Simulation summary

* gaseous YCl2I, name: dichloroiodoyttrium: ωB97X-D3(BJ) Y partial atomic charge (Hirshfeld) 0.80 e, Hirshfeld charge on each Cl atom -0.29 e, I partial atomic charge (Hirshfeld) -0.23 e
* gaseous YMe⁺, doublet, cation of: methylyttrium: ωB97X-D3(BJ) Y partial atomic charge (Hirshfeld) 1.14 e, Hirshfeld partial charge on the methyl (Me) ligand -0.14 e, net Hirshfeld spin population at the Y site 0.97, Hirshfeld spin population on the methyl ligand 0.03
* gaseous YCl2(OiPr)⁺, doublet, cation of: dichloro(isopropoxo)yttrium: ωB97X-D3(BJ) Y partial atomic charge (Hirshfeld) 1.02 e, Hirshfeld charge on each Cl atom -0.21 e, Hirshfeld charge on the isopropoxide ligand 0.41 e, net Hirshfeld spin population at the Y site 0.01, Hirshfeld atomic spin population of each Cl 0.01, Hirshfeld spin population summed over the atoms of the isopropoxido ligand 0.97
* gaseous Y(SH)3, name: tris(sulfanyl)yttrium: ωB97X-D3(BJ) Y partial atomic charge (Hirshfeld) 0.76 e, sum of Hirshfeld atomic charges within each sulfanyl group -0.25 e